In₂O₃:Se (Ia-3, 6.25% of In sites, [Se] = 1.9×10²¹ cm⁻³), periodic neutral impurity centers of point group 1, first coordination shell of 6 O, pristine r2SCAN lattice vectors, non-SOC calculation
functional: LAK on r2SCAN geometries
remark: not checked against measurements; another form is close in energy, and other methods may prefer it
Fermi level above the conduction band edge (undoped host with as many electrons in rigid bands): 1.654 eV
density of states at the Fermi level (undoped host with as many electrons in rigid bands): 2.4e+21 per eV per cm³

AlAs (F-43m) with Sn on 6.25% of the Al sites (1.4×10²¹ cm⁻³), periodic array of neutral dopants, at the undoped r2SCAN lattice, no spin-orbit coupling
functional: r²SCAN
remark: not checked against measurements
Fermi level above the conduction band edge (undoped host with as many electrons in rigid bands): 0.485 eV
density of states at the Fermi level (undoped host with as many electrons in rigid bands): 5.2e+21 per eV per cm³

rutile GeO2 (P42/mnm) with F on 2.08% of the O sites (1.5×10²¹ cm⁻³), periodic array of neutral dopants, at the undoped r2SCAN lattice, no spin-orbit coupling
functional: HSE06 on r2SCAN geometries
remark: not checked against measurements
Fermi level above the conduction band edge (undoped host with as many electrons in rigid bands): 1.302 eV
density of states at the Fermi level (undoped host with as many electrons in rigid bands): 2.2e+21 per eV per cm³

MgZnO2 (Pmc21) with Mo on 3.12% of the Mg sites (6.6×10²⁰ cm⁻³), ordered alloy, periodic array of neutral dopants, at the undoped r2SCAN lattice, site symmetry 1, no spin-orbit coupling
functional: r²SCAN
remark: not checked against measurements; another form is close in energy, and other methods may prefer it
Fermi level above the conduction band edge (undoped host with as many electrons in jellium): 0.754 eV

Zn₂SnO₄ (P₄₁₂₂) with Sb at 3.1×10²¹ cm⁻³ on 25% of Sn sites, periodic charge-neutral doping, pristine r2SCAN lattice constants, SOC not included
functional: HSE06 on r2SCAN geometries
remark: not checked against measurements
Fermi level above the conduction band edge (undoped host with as many electrons in rigid bands): 1.938 eV
density of states at the Fermi level (undoped host with as many electrons in rigid bands): 3.4e+21 per eV per cm³

MgZnO₂ (Pmc21) with Si replacing 6.25% of the Mg atoms, i.e. 1.3×10²¹ Si atoms per cm³, atomically ordered alloy, neutral dopants on a regular lattice, r2SCAN cell of the dopant-free crystal, SOC off
functional: r²SCAN
remark: not checked against measurements
Fermi level above the conduction band edge: 1.518 eV

F-doped rutile GeO₂ (P42/mnm) with 1.04% of the O sites substituted (7.5×10²⁰ cm⁻³), periodic charge-neutral doping, pristine r2SCAN lattice constants, SOC not included
functional: LAK on r2SCAN geometries
remark: not checked against measurements
Fermi level above the conduction band edge (undoped host with as many electrons in jellium): 0.874 eV

Zn₂SnO₄ (P₄₁₂₂) with Ti at 3.1×10²¹ cm⁻³ on 12.5% of Zn sites, ordered array of neutral impurities, 6 nearest-neighbor O, pure host's r2SCAN lattice, spin-orbit coupling neglected
functional: r²SCAN
remark: not checked against measurements
Fermi level above the conduction band edge (undoped host with as many electrons in jellium): 1.935 eV

InGaZnO4 (R3m) with Re on 11.1% of the Zn sites (1.4×10²¹ cm⁻³), crystal with Ga and Zn in separate layers, periodic array of neutral dopants, at the undoped r2SCAN lattice, site symmetry 1, no spin-orbit coupling
functional: LAK on r2SCAN geometries
remark: not checked against measurements; another form is close in energy, and other methods may prefer it
Fermi level above the conduction band edge (undoped host with as many electrons in rigid bands): 1.309 eV
density of states at the Fermi level (undoped host with as many electrons in rigid bands): 2.1e+21 per eV per cm³

α-Ga₂O₃ (R-3c) doped with Cl on 1.04% of the O sites (6.5×10²⁰ cm⁻³), periodic charge-neutral doping, pristine r2SCAN lattice constants, SOC not included
functional: r²SCAN
remark: not checked against measurements
Fermi level above the conduction band edge (undoped host with as many electrons in rigid bands): 0.883 eV
density of states at the Fermi level (undoped host with as many electrons in rigid bands): 1.3e+21 per eV per cm³

wurtzite CdS (P63mc) with I on 6.25% of the S sites (1.2×10²¹ cm⁻³), periodic array of neutral dopants, at the undoped r2SCAN+rVV10 lattice, no spin-orbit coupling
functional: r²SCAN
remark: not checked against measurements
Fermi level above the conduction band edge (undoped host with as many electrons in rigid bands): 1.348 eV
density of states at the Fermi level (undoped host with as many electrons in rigid bands): 2.3e+21 per eV per cm³

InSb (F-43m) with Ge on 6.25% of the In sites (9.0×10²⁰ cm⁻³), periodic array of neutral dopants, at the undoped r2SCAN+rVV10 lattice, no spin-orbit coupling
functional: TASK on r2SCAN geometries
remark: not checked against measurements
Fermi level above the conduction band edge (undoped host with as many electrons in rigid bands): 1.122 eV
density of states at the Fermi level (undoped host with as many electrons in rigid bands): 4.5e+21 per eV per cm³

Si-doped BP (F-43m, 3.12% of B sites substituted, 1.3×10²¹ cm⁻³), periodic charge-neutral doping, pristine r2SCAN lattice constants, SOC not included
functional: HSE06 on r2SCAN geometries
remark: not checked against measurements
Fermi level above the conduction band edge (undoped host with as many electrons in rigid bands): 0.310 eV
density of states at the Fermi level (undoped host with as many electrons in rigid bands): 6.9e+21 per eV per cm³

4H-SiC (P63mc) with Bi on 1.56% of the C sites (7.6×10²⁰ cm⁻³), periodic array of neutral dopants, site beside 4 Si (hexagonal), at the undoped r2SCAN lattice, site symmetry 3m, no spin-orbit coupling
functional: r²SCAN
remark: not checked against measurements; another form is close in energy, and other methods may prefer it
Fermi level above the conduction band edge (undoped host with as many electrons in jellium): 0.290 eV

AlAs (F-43m) with Se on 1.56% of the As sites (3.4×10²⁰ cm⁻³), periodic array of neutral dopants, at the undoped r2SCAN lattice, no spin-orbit coupling
functional: HSE06 on r2SCAN geometries
remark: not checked against measurements
Fermi level above the conduction band edge (undoped host with as many electrons in jellium): 0.228 eV

anatase TiO₂ (I41/amd) with a 3.12% Ta fraction on the Ti sublattice (9.1×10²⁰ cm⁻³), periodic charge-neutral doping, pristine r2SCAN lattice constants, SOC not included
functional: TASK on r2SCAN geometries
remark: not checked against measurements
Fermi level above the conduction band edge (undoped host with as many electrons in rigid bands): 0.302 eV
density of states at the Fermi level (undoped host with as many electrons in rigid bands): 5.5e+21 per eV per cm³